Computed values

Crystal  System  Functional  Remark  Mean energy of the majority-spin W d level in the conduction band (above the valence band edge) [eV]  Bottom of the majority-spin W d level in the conduction band (above the valence band edge) [eV]  Top of the majority-spin W d level in the conduction band (above the valence band edge) [eV]  Filling of the majority-spin W d level in the conduction band [%]  Share on W of the majority-spin W d level in the conduction band [%]
rhombohedral (R3m) InGaZnO$_4$ in which 4% of the Zn is replaced by W ([W] = 4.9×10²⁰ cm⁻³)  Ga and Zn separated into different layers, periodic neutral dopants, undoped r2SCAN lattice parameters, site sym. 3m, w/o SOC  TASK on r2SCAN geometries  not checked against measurements  4.65  4.60  4.67  0.0  65
rhombohedral (R3m) InGaZnO$_4$ in which 6.25% of the Zn is replaced by W ([W] = 7.7×10²⁰ cm⁻³)  Ga and Zn separated into different layers, periodic neutral dopants, undoped r2SCAN lattice parameters, site sym. 3m, w/o SOC  TASK on r2SCAN geometries  not checked against measurements  4.76  4.72  4.78  0.0  62